We ran PET-OMat-S (machine-learned potential) on tetragonal ordered Cs0.25Rb0.25K0.5CaSb (space group I4mm, No. 107) and found that its transverse speed of sound in a polycrystal is 1.649 km/s and its elastic Debye temperature is 158.5 K.